DFT results

Compound, System, Method, Remark, Result
"heavily As-doped diamond (Fd-3m, doping concentration 5.5 × 10²¹ cm⁻³, 3.12% of C lattice sites)", "neutral dopants in a periodic supercell, undoped r2SCAN lattice parameters, without SOC", HSE06 on r2SCAN geometries, not checked against measurements, number of free electrons per dopant 1; calculated band gap of the undoped host 5.296 eV
ZnSe (F-43m) with a substitutional iodine concentration of 1.4×10²¹ cm⁻³ (6.25% of the selenium sublattice), "neutral dopants in a periodic supercell, undoped r2SCAN lattice parameters, without SOC", LAK on r2SCAN geometries, not checked against measurements, number of free electrons per dopant 1
"La-substituted ZnO (P63mc, Zn-site dopant fraction 1.39%, dopant density 5.9×10²⁰ cm⁻³)", "neutral dopants in a periodic supercell, undoped r2SCAN lattice parameters, without SOC", LAK on r2SCAN geometries, not checked against measurements, number of free electrons per dopant 1
InGaZnO4 (R3m) with Ge on 11.1% of the Zn sites (1.4×10²¹ cm⁻³), "crystal with Ga and Zn in separate layers, periodic array of neutral dopants, at the undoped r2SCAN lattice, site symmetry m, no spin-orbit coupling", r²SCAN, not checked against measurements, number of free electrons per dopant 2
GaP (F-43m) with a substitutional germanium concentration of 1.5×10²¹ cm⁻³ (6.25% of the gallium sublattice), "neutral dopants in a periodic supercell, undoped r2SCAN lattice parameters, without SOC", r²SCAN, not checked against measurements; one dopant per cell can't show mixed charge states, number of free electrons per dopant 1
BP (F-43m) with Si on 1.56% of the B sites (6.7×10²⁰ cm⁻³), "periodic array of neutral dopants, at the undoped r2SCAN lattice, no spin-orbit coupling", r²SCAN, not checked against measurements, number of free electrons per dopant 1
"As-doped ZnO (P63mc, 6.25% of Zn sites substituted, 2.6×10²¹ cm⁻³)", "neutral dopants repeated periodically, r2SCAN lattice constants of the undoped host, site symmetry m (C_s), SOC neglected", LAK on r2SCAN geometries, not checked against measurements; one dopant per cell can't show mixed charge states, number of free electrons per dopant 1
MgZnO2 (Pmc21) with H on 6.25% of the O sites (2.6×10²¹ cm⁻³), "ordered alloy, periodic array of neutral dopants, site beside 2 Mg and 2 Zn, at the undoped r2SCAN lattice, site symmetry m, no spin-orbit coupling", LAK on r2SCAN geometries, "not checked against measurements; another form is close in energy, and other methods may prefer it", number of free electrons per dopant 1